Q: What does HSE06+D3 give for tetragonal Cu₂SBr in I4̄2d, tetragonal?
A: The largest atomic moment is 0.26 μB and the magnetisation is 0.15 T.

Q: What does r²SCAN give for a (001) slab of monoclinic La₃FeBr₃ in P2₁/m, monoclinic (remark: on (001), next to Fe and La)?
A: The barrier to splitting adsorbed H2 in r2SCAN is 0.63 eV, the barrier to splitting gaseous H2 in r2SCAN is 0.564 eV, the energy of H2's fragments side by side in r2SCAN is -1.35 eV and the transition-state energy for splitting H2 in r2SCAN is 0.56 eV.

Q: What does r2SCAN+rVV10 give for Pd3CuGa in Cmcm?
A: The net moment is 0.00 μB per atom.

Task: estimate the r²SCAN result for orthorhombic Sn₃Se₄ in Pbam, orthorhombic.
Answer: energy of formation -0.42 eV per atom